Calculated properties

With GGA-PBEsol, we obtain for In2Al2PAs3 (space group P-4m2) (+2% biaxial strain in the (110) plane, other dimensions held) an elastic strain energy of 8.655 meV/atom and a mean in-plane stress (negative in compression) of 2.707 GPa.
Calculations on RbHgScF6 (space group P312) (-2.4% uniaxial strain along [11-20]) with PET-OMat-S+D3(BJ) (machine-learned potential) yield an elastic strain energy of 0.816 meV/atom and a uniaxial stress (tension positive) of -0.534 GPa.
With r2SCAN+D3(BJ), we obtain for InSbS4 (space group P2/m) (-1.5% uniaxial strain parallel to [010]) an elastic strain energy of 1.940 meV/atom and a uniaxial stress (tension positive) of -1.829 GPa.
With SevenNet-0 (machine-learned potential), we obtain for CsBrF2 (space group Pnnm) (+1.5% (010) biaxial strain, out-of-plane dimension fixed) (remark: doubtful: it relaxed to a cell whose proportions differ from the given one's by over 8%) an elastic strain energy of 1.045 meV/atom and a mean in-plane stress (negative in compression) of 0.354 GPa.